DFT results

When ordered Hf₀.₂₅Zr₀.₅Ti₀.₂₅O₂ (space group No. 21) is calculated with DFT-LDA, the cell volume per atom is 13.1 Å³ per atom.
When GaAl3N4 (space group P-43m) is calculated with DFT-LDA, the hole effective mass (harmonic mean over directions) is 0.986 mₑ.
We ran HSE06 hybrid DFT on Ni₇Ge (space group No. 187) ((0001) biaxial strain, ε = +2.4%) (remark: doubtful: the cell isn't fully relaxed) and found that its D(E) averaged from about 0.2 eV below to about 0.2 eV above E_F is 0.351 states/eV per atom, its spin polarisation in the vicinity of the Fermi level is -37.04 %, its maximum spin magnetic moment on a single atom is 1.007 μ_B, its elastic strain energy is 56.00 meV per atom and its avg. in-plane stress (+ = tension) is 3.902 GPa.
When ordered MoReS₁.₅Te₂.₅ (space group No. 156) is calculated with PBEsol+DMFT, the largest screened d-shell local moment in the paramagnetic phase is 0.075 μ_B, the largest equal-time local magnetic moment of any d shell is 1.793 μ_B and the quasiparticle mass enhancement 1/Z is 1.005.